Calculations on MgZr2Si (P4/mmm) with MS2 yield an average volume per atom of 19.0 A^3/atom.
Calculations on RhPt5 (C2/m) ([100] axis strained uniaxially by +1.2%) with HSEsol yield an average volume per atom of 14.6 A^3/atom.
Calculations on ZnPb4S2Te3 (R3m) with PBEsol yield an average volume per atom of 36.1 A^3/atom.
Calculations on RbK2TeF (P4/mmm) with WC yield an average volume per atom of 30.1 A^3/atom.